{"formula": "InB3NP3", "sg": "Pm, No. 6", "xc": "HSE06", "calculated band gap [eV]": 0.0}
{"formula": "BaPbHgO2Cl2", "sg": "Cm, No. 8", "xc": "HSE06", "calculated band gap [eV]": 4.0}
{"formula": "MgAl", "sg": "C2/m, No. 12", "xc": "vdW-DF-cx", "calculated band gap [eV]": 0.0, "expt.": "MgAl (phase not stated): band gap = 0 eV (metallic, no gap)"}
{"formula": "TiS2O6", "sg": "P-3m1", "xc": "HSE06+D3(BJ)", "calculated band gap [eV]": 3.3}
{"formula": "MgLu2B6", "sg": "P6/mmm, No. 191", "case": "P6/mmm chemical order, 67% hetero-pairs", "xc": "r2SCAN+SOC", "calculated band gap [eV]": 0.0}
{"formula": "TaRuCo2", "sg": "I4/mmm, No. 139", "xc": "HSE06", "calculated band gap [eV]": 0.0}
{"formula": "Al7P4As3", "sg": "R3m", "xc": "GW (G0W0@r2SCAN)", "calculated band gap [eV]": 2.0}
{"formula": "Si3GeC4", "sg": "Amm2, No. 38", "case": "at 12 gigapascals", "xc": "GLLB-SC", "calculated band gap [eV]": 3.4}